ordered Mg0.5Zn1.5Pd (#15); r2SCAN meta-GGA; volume per atom: 14.6 A^3/atom
FeV2O6 (C2/m); r2SCAN+U; density of states effective mass for electrons: 13 mₑ; 300 K effective density of conduction-band states N_C: 1.2e+21 per cm³; energy offset of the next same-spin conduction band: 0.00 eV; effective mass (holes): 28 mₑ; DOS effective mass m*_DOS (holes): 20 mₑ; hole effective density of states (Nv) at 300 K: 2.2e+21 per cm³
Mg6IrIn2 (#189); r2SCAN meta-GGA; elastic tensor component C11: 104 GPa; elastic tensor component C12: 32.0 GPa; elastic tensor component C13: 31.0 GPa; elastic tensor component C33: 89.6 GPa; elastic tensor component C44: 25.6 GPa
Sr5SnS6 (#12), 119Sn Mössbauer parameters; r2SCAN+rVV10; Sn isomer shift relative to CaSnO3 or SnO2: 4.09 mm/s; nuclear quadrupole splitting of Sn: 0.00 mm/s; electric field gradient V_zz at Sn: 0.049 ×10²¹ V/m²; asymmetry parameter of the electric field gradient at Sn: 0.62
Rh5CuIn4 (P4/mmm); r2SCAN meta-GGA; reflectance at 450 nm: 50 %; reflectance at 550 nm: 51 %; reflectance at 633 nm: 54 %; reflectance at 650 nm: 54 %
Al2CrO5 (#15); HSE06 hybrid DFT; calculated min. direct gap: 2.21 eV
La5SbS4 (#139); r2SCAN+rVV10; volume-normalized absorption cross section of a small nanosphere in water (400–700 nm): 23 μm²/μm³; volume-normalized absorption cross section of a small nanosphere in water (700–1350 nm): 24 μm²/μm³
Sc4Pd2ZnIn (#166); r2SCAN meta-GGA; real permittivity ε′ at 633 nm: 1.1; absorptive part ε_2 of the complex permittivity for 633 nm light: 7.7
SrGaIrO6 (#149); r2SCAN meta-GGA; E_form: -1.60 eV atom⁻¹
Ca2Ni6SiP (#166); r2SCAN meta-GGA; volume-normalized absorption cross section of a small nanosphere in water (400–700 nm): 25 μm²/μm³; volume-normalized absorption cross section of a small nanosphere in water (700–1350 nm): 5.2 μm²/μm³
ordered Ba0.5Sr0.5Mg (#8); r2SCAN meta-GGA; real permittivity ε′ at 633 nm: -6.7; absorptive part ε_2 of the complex permittivity for 633 nm light: 9.7
KRuP (#129); r2SCAN+rVV10; imaginary dielectric function ε_2 (interband only) at 3 eV: 6.7; imaginary dielectric function ε_2 (interband only) at 5 eV: 3.5
LaYRhCu (#38); r2SCAN meta-GGA (remark: metallic, and in good metals electrons carry most of the heat); B/G ratio: 3.57; longitudinal speed of sound: 3.73 km s⁻¹; speed of sound (transverse waves): 1.68 km s⁻¹; average acoustic velocity: 1.90 km s⁻¹; characteristic Debye temperature Θ: 199 K; theoretical minimum κ_L: 0.49 W/m·K
LaMnGe3 (#65); r2SCAN meta-GGA; volume per atom: 21.1 A^3/atom
Rb3Pm2ErS6 (#12); r2SCAN+rVV10; density of states effective mass for electrons: 1.3 mₑ; 300 K effective density of conduction-band states N_C: 3.9e+19 per cm³; energy difference between the first and second conduction bands: 0.38 eV; effective mass (holes): 0.90 mₑ; DOS effective mass m*_DOS (holes): 1.8 mₑ; hole effective density of states (Nv) at 300 K: 5.9e+19 per cm³
SrAuGe (Pmmm); r2SCAN meta-GGA; unscreened plasma energy of the conduction electrons: 4.19 eV; lowest principal unscreened plasma frequency: 3.31 eV; energy of the lowest plasmon mode: 11.86 eV; −ε′/ε″ (633 nm): 0.21; solar absorptance α_s (opaque): 49 %; visible light transmittance of a 10 nm film: 39 %
CsCdInF6 (#74); r2SCAN meta-GGA; m*_h,a: 1.0 mₑ; hole mass parallel to the c-axis: 4.3 mₑ; effective mass of holes in the b direction: 6.1 mₑ
Cs2LiYbAt6 (#225); r2SCAN+rVV10; mean atoms-in-molecules (AIM) charge on Cs: 0.84 e; mean atoms-in-molecules (AIM) charge on Li: 0.90 e; mean atoms-in-molecules (AIM) charge on Yb: 1.65 e; mean atoms-in-molecules (AIM) charge on At: -0.70 e
Fe2NiPt (#139); r2SCAN meta-GGA; bulk modulus B_0: 200 GPa
SrPd6Si6 (#72); r2SCAN meta-GGA; real permittivity ε′ at 633 nm: 1.6; absorptive part ε_2 of the complex permittivity for 633 nm light: 19
Zr(O2)(SO4) (#62); r2SCAN meta-GGA; linear pressure coefficient of E_g: 50.4 meV/GPa; calculated V(dE_g/dV): -3.52 eV; calculated slope of the minimum direct gap vs. ln(V/V_0): -3.52 eV; bulk modulus (K): 69.8 GPa
La6ScIn5 (#10); r2SCAN meta-GGA; E_form: -0.52 eV atom⁻¹
ordered HgTe0.75S0.25 (#115); r2SCAN+rVV10; average QTAIM atomic volume of Hg: 28.7 Å^3; average QTAIM atomic volume of Te: 38.6 Å^3; average QTAIM atomic volume of S: 27.7 Å^3
Mg4PdCu2 (R-3m); r2SCAN meta-GGA (remark: metallic, and in good metals electrons carry most of the heat); B/G ratio: 2.14; longitudinal speed of sound: 4.85 km s⁻¹; speed of sound (transverse waves): 2.61 km s⁻¹; average acoustic velocity: 2.91 km s⁻¹; characteristic Debye temperature Θ: 336 K; theoretical minimum κ_L: 0.84 W/m·K